Computed values

Crystal  Symmetry  Functional  Distance to the next valence band of its spin [eV]
F₃FeNa₂O₄S  P2₁/m, monoclinic  r²SCAN+U  0.00
Br₃RbV  P6₃cm, hexagonal  r²SCAN+U+rVV10  0.00
Ba₂NpS₂Se₂  I4/mmm, tetragonal  r²SCAN+rVV10  0.00
Bi3FeMo2O12  C2/c  r²SCAN+U  0.00
CuFNaO₄S  C2/c, monoclinic  DFT-r2SCAN  0.39
SrGdCuTe3  Cmcm  r²SCAN+rVV10  0.00
BiNpO₈Sc₂  Cmmm, orthorhombic  DFT-r2SCAN  0.37
LiNa₂NpS₄  P2/m, monoclinic  DFT-r2SCAN  0.34
InHfRuO6  P42nm  DFT-r2SCAN  0.01
KCoCrSe3  P21/m  DFT-r2SCAN  0.03
Ca₂MgO₆Rh  C2/m, monoclinic  DFT-r2SCAN  0.14
AlO₆VW  P3̄1c, trigonal  r²SCAN+U  0.11
IrO₆Y₂  P2₁/c, monoclinic  DFT-r2SCAN  0.12
MnBr₂·2H₂O  C2/m, monoclinic  r²SCAN+U+rVV10  0.07
KGdGeS4  P21  r²SCAN+rVV10  0.10
CsLiNpTe₃  Cmcm, orthorhombic  r²SCAN+rVV10  0.00